First-principles data

Compound	Symmetry	Theory	Computed lowest direct band-gap energy E$_{dir}$ [eV]
Ba$_{4}$SbTe$_{2}$Cl	No. 139	DFT-LDA	0.297